Computed values

| compound | case | theory | mixing enthalpy ΔH_mix with respect to MoTe2 and WTe2 in the same 2D structure [meV per atom] |
|---|---|---|---|
| ordered Mo0.25W0.75Te2 | two-dimensional structure | MACE-MPA-0 (machine-learned potential) | 1.213 |